DFT results

## single Mo adatom on Co-substituted Cu(100) (Co in 1/4 of the top layer)
r2SCAN+rVV10 results
remark: this method missed its lab check on metal adatoms; functionals disagree on its spin; the added element's arrangement is assumed
E_ads (vs. isolated atom, negative = bound): -2.846 eV

## isolated Ru adatom on 1 ML pseudomorphic Mo/Ru(0001)
GGA-PBEsol results
remark: the same calculation in r2SCAN+rVV10 missed its lab check on metal adatoms; the added element's arrangement is assumed
E_ads (vs. isolated atom, negative = bound): -7.248 eV

## a single W adatom on W(110) with Ni in a quarter of its top layer
RPBE results
remark: the same calculation in r2SCAN+rVV10 missed its lab check on metal adatoms; the added element's arrangement is assumed
E_ads (vs. isolated atom, negative = bound): -6.565 eV

## single Cu adatom on Ti-substituted Co(0001) (Ti in 1/4 of the top layer)
r2SCAN+rVV10 results
remark: this method missed its lab check on metal adatoms; the added element's arrangement is assumed
E_ads (vs. isolated atom, negative = bound): -3.856 eV

## single Ru adatom on Si-substituted Mo(110) (Si in 1/4 of the top layer)
RPBE results
remark: the same calculation in r2SCAN+rVV10 missed its lab check on metal adatoms; the added element's arrangement is assumed
E_ads (vs. isolated atom, negative = bound): -5.487 eV

## a single Ru adatom on Si(111), with one Cl on each top Si atom
r2SCAN+rVV10 results
remark: this method missed its lab check on metal adatoms; the adatom is metastable, as it's lower once it enters or rearranges the surface; it lies within the top layers, so is no ordinary adatom; may depend on the cell and k-mesh
E_ads (vs. isolated atom, negative = bound): -4.363 eV

## a single Ru adatom on Ta(110) with Si in a quarter of its top layer
RPBE results
remark: the same calculation in r2SCAN+rVV10 missed its lab check on metal adatoms; the added element's arrangement is assumed
E_ads (vs. isolated atom, negative = bound): -6.487 eV

## Ir adatom (single) on Ir(111), top layer Ir_3W in composition
GGA-PBEsol results
remark: the same calculation in r2SCAN+rVV10 missed its lab check on metal adatoms; the added element's arrangement is assumed
E_ads (vs. isolated atom, negative = bound): -6.911 eV